Simulation summary

DFT (PBEsol) run on wurtzite CdS [P63mc] finished: ΔH_f = -0.7 eV atom⁻¹; vs experiment: formation enthalpy = -144 kJ/mol (298 K)
DFT (PBE) run on In2GaP3 [I-4m2] finished: ΔH_f = -0.3 eV atom⁻¹
DFT (PBEsol) run on ScCuS2 [P3m1] finished: ΔH_f = -1.3 eV atom⁻¹
PET-OMat-S (machine-learned potential) run on Ta2CuAl [P4/mmm] finished: ΔH_f = -0.1 eV atom⁻¹
DFT (LDA) run on LiAgGe [P63/mmc] finished: ΔH_f = -0.2 eV atom⁻¹
DFT (PBEsol) run on Cu3InGa2O6 [C2/m] finished: ΔH_f = -1.3 eV atom⁻¹
WC run on RhCuAl2 [Fm-3m] finished: ΔH_f = -0.6 eV atom⁻¹
PET-OMAD-S (machine-learned potential) run on CaPb3 [Pm-3m] finished: ΔH_f = -0.4 eV atom⁻¹
DFT (PBEsol) run on BaCu2Se2 [I4/mmm] finished: ΔH_f = -0.9 eV atom⁻¹
DFT (PBEsol) run on wurtzite carborundum, started as wurtzite finished: ΔH_f = -0.3 eV atom⁻¹; vs experiment: SiC (phase not stated): formation enthalpy = -65.3 kJ/mol, or -0.338 eV/atom (298 K, marked uncertain)
DFT (PBE) run on Mg3In2 [R-3m] (remark: doubtful: it includes the strain energy of another functional's geometry) finished: ΔH_f = 0.0 eV atom⁻¹
SevenNet-l3i5 (machine-learned potential) run on half-Heusler LiAlSi finished: ΔH_f = -0.2 eV atom⁻¹
DFT (r2SCAN) run on YScAl2N4 [P4mm] finished: ΔH_f = -1.6 eV atom⁻¹
DFT (LDA) run on TaRuN [P4/nmm] finished: ΔH_f = -0.8 eV atom⁻¹
DFT (LDA) run on K3Ba [Fm-3m] finished: ΔH_f = 0.1 eV atom⁻¹
DFT (PBEsol) run on rock-salt scandium monoselenide [Fm-3m] finished: ΔH_f = -1.7 eV atom⁻¹
PET-OMAD-S (machine-learned potential) run on Al2AsP [P3m1] finished: ΔH_f = -0.5 eV atom⁻¹
PET-OMat-S (machine-learned potential) run on AgSb [P3m1] (remark: doubtful: it relaxed to a cell whose proportions differ from the given one's by over 8%) finished: ΔH_f = 0.2 eV atom⁻¹
PET-OMAD-S (machine-learned potential) run on K8Se3S [Pm-3m] finished: ΔH_f = -1.1 eV atom⁻¹
PET-OMat-S (machine-learned potential) run on PtCu2 [I4/mmm] finished: ΔH_f = -0.1 eV atom⁻¹
PET-MAD-S 1.6 (machine-learned potential) run on W2BSi [P-6m2] finished: ΔH_f = -0.1 eV atom⁻¹
DFT (r2SCAN) run on Ru2IrNi [P3m1] finished: ΔH_f = 0.0 eV atom⁻¹
WC run on NbGa3 [I4/mmm] finished: ΔH_f = -0.4 eV atom⁻¹
PET-OMAD-S (machine-learned potential) run on A15 Mo3Si [Pm-3n] finished: ΔH_f = -0.4 eV atom⁻¹; vs experiment: formation enthalpy = -125.2 kJ/mol (single crystal, 298 K)
PET-OMat-S (machine-learned potential) run on Mo3Al [Pm-3m] finished: ΔH_f = 0.1 eV atom⁻¹
DFT (PBEsol) run on HfRuPtSi2 [I-4m2] finished: ΔH_f = -0.8 eV atom⁻¹
DFT (PBEsol) run on Cd3Se2Te [P-3m1] finished: ΔH_f = -0.4 eV atom⁻¹
DFT (r2SCAN) run on NbZr2CN2 [I4mm] (remark: doubtful: it includes the strain energy of another functional's geometry) finished: ΔH_f = -1.4 eV atom⁻¹
DFT (PBEsol) run on TaVC [P3m1] finished: ΔH_f = -0.6 eV atom⁻¹
DFT (PBEsol) run on AgAuSn2 [P-3m1] finished: ΔH_f = -0.1 eV atom⁻¹
DFT (LDA) run on potassium bromoplatinite [P4/mmm] finished: ΔH_f = -1.4 eV atom⁻¹; vs experiment: formation enthalpy = -923.4 kJ/mol
DFT (LDA) run on YSc2GaN4 [Cmmm] (remark: doubtful: it includes the strain energy of another functional's geometry) finished: ΔH_f = -1.7 eV atom⁻¹